## CaRuGa in P4/nmm, #129
r²SCAN results
CIE L*: 72
a*: -2
CIELAB b*: 2
CIELAB chroma: 3

## Sc2W2Si2C in C2/m, #12
r²SCAN results
CIE L*: 75
a*: -1
CIELAB b*: 0.00
CIELAB chroma: 1

## Mn7O12 in Im-3, #204
r2SCAN+U results
CIE L*: 55
a*: 6
CIELAB b*: -8
CIELAB chroma: 10

## La3SnSb in Cmmm
r2SCAN+rVV10 results
CIE L*: 72
a*: 0.00
CIELAB b*: 3
CIELAB chroma: 3

## Pd2Au in Immm, #71
r²SCAN results
CIE L*: 84
a*: 0.00
CIELAB b*: 6
CIELAB chroma: 6

## rocksalt GdAs
r2SCAN+rVV10 results
CIE L*: 67
a*: 0.00
CIELAB b*: 2
CIELAB chroma: 2

## Ca2Rh4Sb3As in P-4m2, #115
r²SCAN results
CIE L*: 74
a*: 0.00
CIELAB b*: 9
CIELAB chroma: 9

## SrLa2GaN in P4/mmm, #123
r2SCAN+rVV10 results
CIE L*: 75
a*: 1
CIELAB b*: 4
CIELAB chroma: 4